| Crystal | Symmetry | Theory | Worst-axis ρ0λ [×10⁻¹⁶ Ω m²] |
|---|---|---|---|
| DyTi2Ga4 | I4/mmm | DFT-r2SCAN | 25.1 |
| Hf₄Ru₃Rh | #47 | DFT-r2SCAN | 16.1 |